First-principles data

compound, space group, system, theory, remark, specific surface energy [J/m²]
thorium boride ThB₁₂, Fm-3m, (2 1 1) surface plane, r2SCAN+rVV10, -, 3.03
Mo2AlGe3, P1, (-122) surface, DFT-r2SCAN, -, 1.70
Cd₂SiO₄, R-3, (21-31) surface plane, DFT-r2SCAN, -, 0.78
nickel silicide Ni₂Si, P-62m, "(11-21) surface plane, non-spin-polarized", DFT-r2SCAN, -, 1.93
MgGeTeO6, P42nm, (111) surface, DFT-r2SCAN, may be polar, 1.47
Sc16Ge7SbSe32, P-43m, (100) surface, DFT-r2SCAN, -, 0.37
Ga3AlN4, Pm, (013) surface, DFT (LDA), -, 2.21
La-Pd-Cu compound La₄PdCu₃, Pm, (1 0 1) surface plane, DFT (LDA), -, 1.03
CsCl-type SmZn, -, (1 1 0) surface plane, DFT-r2SCAN, -, 1.01
Cu4Al3, R-3, (3-2-12) surface, DFT-r2SCAN, -, 1.17
La3LuSe6, Pnnm, (010) surface, DFT-r2SCAN, -, 0.72
cerium scandium silicide CeScSi, I4/mmm, (0 0 1) surface plane, DFT-r2SCAN, -, 0.86
ordered CdTe₀.₈₇₅S₀.₁₂₅, F-43m, (2 1 0) surface plane, DFT-r2SCAN, -, 0.46
VS₂I₂, P-1, (1 0 0) surface plane, r2SCAN+D4, -, 0.19
Cs2WO4, C2/m, (11-1) surface, r2SCAN+rVV10, -, 0.32
thorium nickel germanide Th₃Ni₃Ge₄, I-43d, "(1 0 0) surface plane, non-spin-polarized", DFT-r2SCAN, -, 1.32
Ag₈Zn₃NiSc₄F₂₈, P-1, (1 0 -1) surface plane, DFT-r2SCAN, -, 0.49
Pr₂SiN₃, Cmce, (0 2 1) surface plane, DFT-r2SCAN, -, 1.01
AcAg, Pm-3m, (211) surface, DFT-r2SCAN, -, 0.79
tantalum vanadium boride TaVB₄, P6/mmm, (10-13) surface plane, r2SCAN+rVV10, -, 2.67
nickel beryllium germanide Ni₄Be₃Ge, P4/mmm, "(1 1 3) surface plane, non-spin-polarized", r2SCAN+rVV10, -, 2.23
silver gallium sulfide AgGaS₂, Pna2₁, (0 1 0) surface plane, DFT-r2SCAN, -, 0.42
Ti-Zn-In compound Ti₂ZnIn, P4/mmm, (2 1 1) surface plane, DFT-r2SCAN, -, 1.69
Fe-Pd compound FePd₈, I4/mmm, (3 0 1) surface plane, DFT-r2SCAN, -, 1.57